Simulation summary

When monoclinic Ga2AlSbTe6 (P21/c) is calculated with r2SCAN+rVV10, the E_f is -0.35 eV atom⁻¹.
We ran r2SCAN on Pd6In5 (Immm) and found that its E_f is -0.49 eV atom⁻¹.
When orthorhombic CsFeO2 (Cmce) is calculated with HSE06, the E_f is -1.73 eV atom⁻¹.
We ran r2SCAN+rVV10 on trigonal MnBe2Sb (P3m1) and found that its E_f is 0.01 eV atom⁻¹.
When monoclinic Ga5Ge2Bi (Pm) is calculated with r2SCAN, the E_f is 0.06 eV atom⁻¹.
We ran r2SCAN+rVV10 on tetragonal Al3NTe3 (P4/m) and found that its E_f is -0.69 eV atom⁻¹.
When orthorhombic RhSb (Pnma) (spin-paired calculation) is calculated with r2SCAN+rVV10, the E_f is -0.53 eV atom⁻¹.
We ran r2SCAN on Ga (Cmcm) and found that its E_f is 0.08 eV atom⁻¹.